At the DFT (r2SCAN) level, monoclinic ZrTa3C4 (space group C2/m, No. 12) shows a total magnetic moment per atom of 0.0 Bohr magnetons per atom.
At the DFT (r2SCAN) level, hexagonal MgMo2CN2 (space group P6_3/mmc, No. 194) shows a total magnetic moment per atom of 0.0 Bohr magnetons per atom.
According to DFT (r2SCAN), NaNbO2 (space group P63/mmc) has a total magnetic moment per atom of 0.0 Bohr magnetons per atom.
At the r2SCAN+rVV10 level, Na3InCl6 (space group P21/c) shows a total magnetic moment per atom of 0.0 Bohr magnetons per atom.
According to DFT (r2SCAN), Zr3Tl2C2 (space group R-3m) has a total magnetic moment per atom of 0.0 Bohr magnetons per atom.
According to DFT (r2SCAN), MgIn (space group P4/mmm) has a total magnetic moment per atom of 0.0 Bohr magnetons per atom.
At the hybrid DFT (HSE06) level, rhombohedral Al2CO (space group R-3m, No. 166) shows a total magnetic moment per atom of 0.0 Bohr magnetons per atom.
According to DFT (r2SCAN), SrGa2O4 (space group P21/m) has a total magnetic moment per atom of 0.0 Bohr magnetons per atom.
At the DFT (r2SCAN) level, monoclinic NaSb2F7 (space group C2, No. 5) shows a total magnetic moment per atom of 0.0 Bohr magnetons per atom.
At the r2SCAN+rVV10 level, tetragonal PbSe2 (space group I4/mcm, No. 140) shows a total magnetic moment per atom of 0.0 Bohr magnetons per atom.
At the DFT (r2SCAN) level, orthorhombic SrRuIr2B2 (space group Cmmm, No. 65) shows a total magnetic moment per atom of 0.0 Bohr magnetons per atom.
At the r2SCAN+rVV10 level, cubic AuAl5S8 (space group F-43m, No. 216) shows a total magnetic moment per atom of 0.0 Bohr magnetons per atom.